First-principles data

formula; symmetry; theory; result
monoclinic AlP2O6F; C2/c; r2SCAN; "electron effective mass for density of states calculations 0.54 mₑ; Nc at 300 K 9.8e+18 per cm³; E_CB2 − E_CB1 1.73 eV; hole effective mass 2.6 mₑ; mh* (DOS) 5.0 mₑ; hole effective density of states (Nv) at 300 K 2.8e+20 per cm³"
tetragonal rubidium palladium fluoride Rb3Pd2F7; I4/mmm; r2SCAN; "electron effective mass for density of states calculations 11 mₑ; Nc at 300 K 9.5e+20 per cm³; energy of the next same-spin conduction band above the lowest conduction band 0.00 eV; hole effective mass 2.8 mₑ; mh* (DOS) 15 mₑ; hole effective density of states (Nv) at 300 K 1.5e+21 per cm³"
LiAg2AlF6; Fm-3m; r2SCAN; "electron effective mass for density of states calculations 0.48 mₑ; Nc at 300 K 8.4e+18 per cm³; E_CB2 − E_CB1 3.09 eV; hole effective mass 4.2 mₑ; mh* (DOS) 27 mₑ; hole effective density of states (Nv) at 300 K 3.5e+21 per cm³"
beta-lithium boronitride; -; r2SCAN; "electron effective mass for density of states calculations 0.81 mₑ; Nc at 300 K 1.8e+19 per cm³; E_CB2 − E_CB1 0.24 eV; hole effective mass 2.5 mₑ; mh* (DOS) 3.3 mₑ; hole effective density of states (Nv) at 300 K 1.5e+20 per cm³"
trigonal cesium magnesium chromium fluoride CsMgCrF6; P312; r2SCAN+U; "electron effective mass for density of states calculations 13 mₑ; Nc at 300 K 1.2e+21 per cm³; energy of the next same-spin conduction band above the lowest conduction band 0.03 eV; separation between the spin-up and spin-down conduction band minima 0.91 eV; mh* (DOS) 23 mₑ; hole effective density of states (Nv) at 300 K 2.8e+21 per cm³"
hohmannite (Fe2O(SO4)2·8H2O); P-1; r2SCAN+U+rVV10; "electron effective mass for density of states calculations 14 mₑ; Nc at 300 K 1.4e+21 per cm³; energy of the next same-spin conduction band above the lowest conduction band 0.00 eV; separation between the spin-up and spin-down conduction band minima 0.08 eV; hole effective mass 29 mₑ; mh* (DOS) 10 mₑ"
tetragonal zinc antimonide ZnSb2; P4_32_12; r2SCAN+rVV10; "electron effective mass for density of states calculations 1.6 mₑ; Nc at 300 K 4.9e+19 per cm³; E_CB2 − E_CB1 0.00 eV; hole effective mass 0.64 mₑ; mh* (DOS) 1.4 mₑ; hole effective density of states (Nv) at 300 K 4.3e+19 per cm³"
cubic Fr2RbCmCl6; Fm-3m; r2SCAN+rVV10; "electron effective mass for density of states calculations 17 mₑ; Nc at 300 K 1.7e+21 per cm³; energy of the next same-spin conduction band above the lowest conduction band 0.15 eV; separation between the spin-up and spin-down conduction band minima 0.51 eV; hole effective mass 4.6 mₑ; mh* (DOS) 6.4 mₑ"
rhombohedral La4Ge3S12; R3c; r2SCAN; "electron effective mass for density of states calculations 5.7 mₑ; Nc at 300 K 3.4e+20 per cm³; E_CB2 − E_CB1 0.00 eV; hole effective mass 1.8 mₑ; mh* (DOS) 3.1 mₑ; hole effective density of states (Nv) at 300 K 1.3e+20 per cm³"
triclinic C10H14Br2Ru; P-1; r2SCAN+rVV10; "electron effective mass for density of states calculations 5.5 mₑ; Nc at 300 K 3.2e+20 per cm³; E_CB2 − E_CB1 0.05 eV; hole effective mass 18 mₑ; mh* (DOS) 9.5 mₑ; hole effective density of states (Nv) at 300 K 7.4e+20 per cm³"
hexagonal MnInO3 (indium manganite); P6_3/mmc; r2SCAN+U; "electron effective mass for density of states calculations 0.79 mₑ; Nc at 300 K 1.7e+19 per cm³; energy of the next same-spin conduction band above the lowest conduction band 0.11 eV; hole effective mass 1.0 mₑ; mh* (DOS) 2.8 mₑ; hole effective density of states (Nv) at 300 K 1.2e+20 per cm³"
trigonal Ce2O2S; P-3m1; r2SCAN; "electron effective mass for density of states calculations 2.1 mₑ; Nc at 300 K 7.9e+19 per cm³; energy of the next same-spin conduction band above the lowest conduction band 0.41 eV; separation between the spin-up and spin-down conduction band minima 0.45 eV; hole effective mass 5.8 mₑ; mh* (DOS) 3.1 mₑ"
FeMoO4; P21/c; r2SCAN+U; "electron effective mass for density of states calculations 12 mₑ; Nc at 300 K 1e+21 per cm³; energy of the next same-spin conduction band above the lowest conduction band 0.00 eV; hole effective mass 28 mₑ; mh* (DOS) 14 mₑ; hole effective density of states (Nv) at 300 K 1.3e+21 per cm³"
bikitaite (Li2Al2Si4O11(OH)2·H2O); P1; r2SCAN; "electron effective mass for density of states calculations 0.53 mₑ; Nc at 300 K 9.8e+18 per cm³; E_CB2 − E_CB1 2.15 eV; mh* (DOS) 15 mₑ; hole effective density of states (Nv) at 300 K 1.5e+21 per cm³; VB1–VB2 splitting 0.24 eV"
GdAgS2; P41212; r2SCAN; "electron effective mass for density of states calculations 7.1 mₑ; Nc at 300 K 4.8e+20 per cm³; energy of the next same-spin conduction band above the lowest conduction band 0.00 eV; hole effective mass 1.4 mₑ; mh* (DOS) 2.4 mₑ; hole effective density of states (Nv) at 300 K 9.6e+19 per cm³"
monoclinic Cu2C2N3H2Br2; C2/c; r2SCAN; "electron effective mass for density of states calculations 14 mₑ; Nc at 300 K 1.3e+21 per cm³; energy of the next same-spin conduction band above the lowest conduction band 0.00 eV; hole effective mass 10 mₑ; mh* (DOS) 11 mₑ; hole effective density of states (Nv) at 300 K 9.7e+20 per cm³"
CaBPO5; P3121; r2SCAN; "electron effective mass for density of states calculations 0.53 mₑ; Nc at 300 K 9.7e+18 per cm³; E_CB2 − E_CB1 0.80 eV; hole effective mass 1.5 mₑ; mh* (DOS) 3.1 mₑ; hole effective density of states (Nv) at 300 K 1.4e+20 per cm³"
orthorhombic barium indium titanium selenide Ba2InTiSe5; Cmc2_1; r2SCAN+rVV10; "electron effective mass for density of states calculations 2.2 mₑ; Nc at 300 K 8.1e+19 per cm³; energy of the next same-spin conduction band above the lowest conduction band 0.07 eV; hole effective mass 5.2 mₑ; mh* (DOS) 10 mₑ; hole effective density of states (Nv) at 300 K 8.1e+20 per cm³"
monoclinic strontium calcium uranium nitride SrCa3U2N6; C2/m; r2SCAN; "electron effective mass for density of states calculations 0.98 mₑ; Nc at 300 K 2.4e+19 per cm³; energy of the next same-spin conduction band above the lowest conduction band 0.24 eV; mh* (DOS) 22 mₑ; hole effective density of states (Nv) at 300 K 2.6e+21 per cm³; energy separation to the next valence band of the same spin 0.11 eV"
TlGe2VBr8; P-3; r2SCAN+U+rVV10; "electron effective mass for density of states calculations 15 mₑ; Nc at 300 K 1.5e+21 per cm³; energy of the next same-spin conduction band above the lowest conduction band 1.26 eV; hole effective mass 4.1 mₑ; mh* (DOS) 10 mₑ; hole effective density of states (Nv) at 300 K 8e+20 per cm³"
orthorhombic sodium calcium vanadium fluoride NaCa2VF8; Cmmm; r2SCAN+U; "electron effective mass for density of states calculations 23 mₑ; Nc at 300 K 2.7e+21 per cm³; energy of the next same-spin conduction band above the lowest conduction band 1.75 eV; separation between the spin-up and spin-down conduction band minima 1.25 eV; hole effective mass 47 mₑ; mh* (DOS) 16 mₑ"
monoclinic cesium zinc vanadium chloride CsZnVCl6; C2; r2SCAN+U+rVV10; "electron effective mass for density of states calculations 10 mₑ; Nc at 300 K 8.4e+20 per cm³; energy of the next same-spin conduction band above the lowest conduction band 1.19 eV; hole effective mass 21 mₑ; mh* (DOS) 11 mₑ; hole effective density of states (Nv) at 300 K 9.5e+20 per cm³"
rhombohedral C12H30IKN6O6; R-3; r2SCAN+rVV10; "electron effective mass for density of states calculations 0.70 mₑ; Nc at 300 K 1.5e+19 per cm³; E_CB2 − E_CB1 1.35 eV; hole effective mass 9.7 mₑ; mh* (DOS) 14 mₑ; hole effective density of states (Nv) at 300 K 1.3e+21 per cm³"
monoclinic strontium gallium iodide SrGa2I4; C2/m; r2SCAN+rVV10; "electron effective mass for density of states calculations 0.45 mₑ; Nc at 300 K 7.6e+18 per cm³; E_CB2 − E_CB1 0.43 eV; hole effective mass 1.1 mₑ; mh* (DOS) 1.5 mₑ; hole effective density of states (Nv) at 300 K 4.6e+19 per cm³"
BaAgBiSe3; P21/m; r2SCAN+rVV10; "electron effective mass for density of states calculations 0.85 mₑ; Nc at 300 K 2e+19 per cm³; E_CB2 − E_CB1 0.50 eV; hole effective mass 1.3 mₑ; mh* (DOS) 3.3 mₑ; hole effective density of states (Nv) at 300 K 1.5e+20 per cm³"
cubic potassium iridium hydride K2IrH6; Fm-3m; r2SCAN; "electron effective mass for density of states calculations 2.9 mₑ; Nc at 300 K 1.2e+20 per cm³; energy of the next same-spin conduction band above the lowest conduction band 3.82 eV; separation between the spin-up and spin-down conduction band minima 3.54 eV; mh* (DOS) 40 mₑ; hole effective density of states (Nv) at 300 K 6.4e+21 per cm³"
monoclinic calcium cerium plutonium nitride Ca3Ce2PuN6; C2/m; r2SCAN; "electron effective mass for density of states calculations 10 mₑ; Nc at 300 K 8.1e+20 per cm³; energy of the next same-spin conduction band above the lowest conduction band 0.01 eV; separation between the spin-up and spin-down conduction band minima 0.14 eV; hole effective mass 1.7 mₑ; mh* (DOS) 1.5 mₑ"
monoclinic RbBrCl6; C2/m; r2SCAN+rVV10; "electron effective mass for density of states calculations 3.9 mₑ; Nc at 300 K 2e+20 per cm³; E_CB2 − E_CB1 0.13 eV; hole effective mass 2.3 mₑ; mh* (DOS) 3.8 mₑ; hole effective density of states (Nv) at 300 K 1.9e+20 per cm³"
CaWO4; P21/c; r2SCAN; "electron effective mass for density of states calculations 1.8 mₑ; Nc at 300 K 5.8e+19 per cm³; E_CB2 − E_CB1 1.62 eV; hole effective mass 2.2 mₑ; mh* (DOS) 2.0 mₑ; hole effective density of states (Nv) at 300 K 7.2e+19 per cm³"
monoclinic francium thallium fluoride Fr5TlF6; C2/m; r2SCAN; "electron effective mass for density of states calculations 3.2 mₑ; Nc at 300 K 1.4e+20 per cm³; E_CB2 − E_CB1 0.29 eV; hole effective mass 7.9 mₑ; mh* (DOS) 12 mₑ; hole effective density of states (Nv) at 300 K 1.1e+21 per cm³"
rhombohedral ZrHSeI; R3m; r2SCAN+rVV10; "electron effective mass for density of states calculations 4.1 mₑ; Nc at 300 K 2.1e+20 per cm³; E_CB2 − E_CB1 0.47 eV; hole effective mass 0.95 mₑ; mh* (DOS) 3.1 mₑ; hole effective density of states (Nv) at 300 K 1.4e+20 per cm³"
rhombohedral potassium actinium rhodium oxide K2Ac2RhO7; R-3c; r2SCAN; "electron effective mass for density of states calculations 8.6 mₑ; Nc at 300 K 6.4e+20 per cm³; energy of the next same-spin conduction band above the lowest conduction band 0.00 eV; hole effective mass 3.6 mₑ; mh* (DOS) 3.8 mₑ; hole effective density of states (Nv) at 300 K 1.9e+20 per cm³"